Computed values

| Formula | Symmetry | System | Functional | Remark | Result |
|---|---|---|---|---|---|
| Mn(O2)(OH)2·2H2O | P21/c | - | r2SCAN+U+rVV10 | - | density 2.59 g/cm³ |
| triclinic InRuO3 | P-1 | - | r2SCAN | - | volume 11.8 Å³/atom |
| rhombohedral Zn2InMoO5 | R3m | - | r2SCAN+U | the magnetic order is undecided | magnetic moment 0.33 μB/atom |
| orthorhombic scandium oxide bromide (ScOBr) | Pmmn | (001) face | r2SCAN+D4 | - | ionization potential 7.61 eV |
| monoclinic Co2Mn2VO6(PO4) | C2 | - | r2SCAN+U | - | shear modulus 60 GPa; Young's modulus 156 GPa |
| orthorhombic YBiCoO6 | Pbcn | - | r2SCAN+U+rVV10 | - | density 6.80 g/cm³; energy above competing phases 62 meV/atom |
| cubic Ba2RuO6 | Fm-3m | - | r2SCAN | - | density 5.78 g/cm³; energy above competing phases 127 meV/atom; cohesive energy 4.85 eV/atom |
| tetragonal Fe2Co4AlSi | P4/mmm | (112) face | r2SCAN | - | work function 4.75 eV |
| triclinic Ti2WO7 | P-1 | - | r2SCAN+rVV10 | - | density 6.01 g/cm³; energy above competing phases 22 meV/atom; cohesive energy 6.76 eV/atom |
| Ru2Cu4Si | R-3m | - | r2SCAN | - | density 9.17 g/cm³; energy above competing phases 199 meV/atom; cohesive energy 4.68 eV/atom; states at Fermi level 0.54 per eV per atom |
| Ti2TaS5 | C2/m | - | r2SCAN+rVV10 | - | theoretical band gap 0.00 eV |
| ZrFeAl4 | Cmcm | - | r2SCAN | - | largest atomic moment 1.70 μB; magnetisation 0.00 T; size of the spin polarisation at Fermi level 0.00 %; lead of parallel spins over the best other order -72 meV per magnetic atom |
| cubic Li6MgI8 | Fm-3m | - | r2SCAN | - | shear modulus 12 GPa; Young's modulus 30 GPa |
| O'3-sodium nickel dioxide | C2/m | - | HSE06 | - | theoretical least direct gap 2.38 eV |
| ZrVGe | P-62m | - | r2SCAN | - | bulk modulus 135 GPa |
| ilmenite MgIrO3 | - | - | r2SCAN | the magnetic order is undecided | largest atomic moment 0.52 μB; magnetisation 0.22 T; size of the spin polarisation at Fermi level 100 %; lead of parallel spins over the best other order 1 meV per magnetic atom |